First-principles data

## CH₃CH₂I* → CH₃CHI* + H* on Rh(111) already carrying 6.0 × 10¹⁴ Cl adatoms/cm², slab cell with a surface area of 1.01 nm²
rev-vdW-DF2 results
remark: this method missed its lab check on clean surfaces' barriers; any barrier to entering the layer is left out
apparent activation barrier, referenced to the gas-phase reactant: -0.05 eV

## dissociation of adsorbed HCHO into adsorbed CH₂ and O on C₂H₅-precovered Ru(0001) (5.9 C₂H₅ per nm²), slab cell with a surface area of 1.02 nm²
optB88-vdW//rev-vdW-DF2 results
remark: the same calculation in rev-vdW-DF2 missed its lab check on clean surfaces' barriers; any barrier to entering the layer is left out
apparent activation barrier, referenced to the gas-phase reactant: 0.04 eV

## reaction Al(N(CH₃)₂)3* → Al(N(CH₃)₂)2* + N(CH₃)₂* on Al-terminated RuAl(100) precovered with 11.2 F per nm², slab cell with a surface area of 1.61 nm²
r2SCAN+rVV10//rev-vdW-DF2 results
remark: the same calculation in rev-vdW-DF2 missed its lab check on clean surfaces' barriers; the barrier may be too high, as the path starts above the reactants' lowest state; the layer rearranges into a higher form than its reference, and a lower one may exist; the search may have missed a lower arrangement of the layer; any barrier to entering the layer is left out
apparent activation barrier, referenced to the gas-phase reactant: -2.06 eV

## O loss from MoOCl₄* to give MoCl₄* and O* on the Si-terminated (110) facet of Mo₃Si already carrying 17.7 Mo adatoms per nm², slab cell with a surface area of 1.35 nm²
rev-vdW-DF2 results
remark: this method missed its lab check on clean surfaces' barriers; the saddle has no imaginary mode on a rigid slab; a reactant or product has no intact minimum
apparent activation barrier, referenced to the gas-phase reactant: -7.72 eV
ΔE_a,app (covered − clean), with gas-phase reference states: -4.70 eV

## dissociation of adsorbed SiH(CH₃)₃ into adsorbed Si(CH₃)₃ and H on (CH₃)₃CN-precovered Mo(110) (2.9 (CH₃)₃CN per nm²), slab cell with a surface area of 1.75 nm²
r2SCAN+rVV10//rev-vdW-DF2 results
remark: the same calculation in rev-vdW-DF2 missed its lab check on clean surfaces' barriers; any barrier to entering the layer is left out; the saddle is mainly another motion than the bond's breaking
apparent activation barrier, referenced to the gas-phase reactant: -0.03 eV

## reaction CoCp2* → Co(cyclo[CCHCHCHCH])(Cp)* + H* on Co/Si-terminated CoSi(100) precovered with 2.6 N(CH3)2 per nm², slab cell with a surface area of 1.56 nm²
rev-vdW-DF2 results
remark: this method missed its lab check on clean surfaces' barriers; any barrier to entering the layer is left out
apparent activation barrier, referenced to the gas-phase reactant: -0.67 eV

## reaction SiH₂Cl₂* → SiHCl₂* + H* on Si-terminated tetragonal WSi₂(112) precovered with 9.6 CO per nm², slab cell with a surface area of 1.24 nm²
optB88-vdW//rev-vdW-DF2 results
remark: the same calculation in rev-vdW-DF2 missed its lab check on clean surfaces' barriers; the layer has a lower arrangement that the search missed; the surface itself rearranges; counts from the reactant's rearranged layer; the top may be too high, as its layer is in a higher form than the reactant's; the search may have missed a lower arrangement of the layer; may include a further rebuilding of the surface; the layer is metastable; only an estimate, as no saddle converged
apparent activation barrier, referenced to the gas-phase reactant: 1.61 eV

## surface step SiI₃OCH(CH₂N(CH₃)₂)(CH₃)* → dmap* + SiI₃* on the Ni/Si-terminated NiSi(010) surface (axes b < a < c), dmap: 1-dimethylamino-2-propoxide
optB88-vdW//rev-vdW-DF2 results
remark: the same calculation in rev-vdW-DF2 missed its lab check; the path may rise further; it probably has a faster way to split; only an estimate, as no saddle converged
apparent activation barrier, referenced to the gas-phase reactant: -1.68 eV

## decomposition of Mo(CO)₆* to Mo(CO)₅* + CO* on t-MoSi₂(112) with Si termination and a precoverage of 3.6 N(CH₃)₂/nm², slab cell with a surface area of 1.65 nm²
RPBE//rev-vdW-DF2 results
apparent activation barrier, referenced to the gas-phase reactant: 4.62 eV

## HF* dissociation to F* + H* on Si-terminated TiSi₂(111) (C54 structure) at a preadsorbed F density of 15.4 nm⁻², slab cell with a surface area of 1.36 nm²
r2SCAN+rVV10//rev-vdW-DF2 results
remark: the same calculation in rev-vdW-DF2 missed its lab check on clean surfaces' barriers; the layer has a lower arrangement that the search missed; the surface itself rearranges; counts from the reactant's rearranged layer; may include a further rebuilding of the surface
apparent activation barrier, referenced to the gas-phase reactant: 0.12 eV
ΔE_a,app (covered − clean), with gas-phase reference states: 0.07 eV

## reaction Al(CH3)2Cl* → Al(CH3)2* + Cl* on Al-terminated γ-TiAl(110) precovered with 7.3 Br per nm², slab cell with a surface area of 1.37 nm²
rev-vdW-DF2 results
remark: this method missed its lab check on clean surfaces' barriers; the layer has a lower arrangement that the search missed; the surface itself rearranges; may include a further rebuilding of the surface; any barrier to entering the layer is left out
apparent activation barrier, referenced to the gas-phase reactant: -0.66 eV

## the reaction Cu(hfac)(cod)* → Cu(cyclo[CH2CH2CHCHCH2CHCHCH])(hfac)* + H* on Al-terminated θ-CuAl2(001) precovered with 1.6 CH3CH(CH2)CH3 per nm², 1.83 nm² cell, cod: 1,5-cyclooctadiene, hfac: hexafluoroacetylacetonate
r2SCAN+rVV10//rev-vdW-DF2 results
remark: the same calculation in rev-vdW-DF2 missed its lab check on clean surfaces' barriers; the layer has a lower arrangement that the search missed
apparent activation barrier, referenced to the gas-phase reactant: -2.06 eV